Simulation summary

formula	case	functional	remark	quadrupole coupling C_Q of ⁶⁷Zn [MHz]
amorphous InGaZnO4 of low density (4.75 g/cm³)	Zn atom (bonded to 4 O at 1.90 to 2.02 Å), defect-free, quenched sample 2	HSE06 on r²SCAN geometries	such values missed their lab check; a learned potential made the glass	22.3